* monoclinic Y2Mn4Ga3C3 [C2]: r2SCAN meta-GGA mean Bader charge (Y) 1.69 e, mean Bader charge (Mn) 0.79 e, mean Bader charge (Ga) -0.62 e, mean Bader charge (C) -1.56 e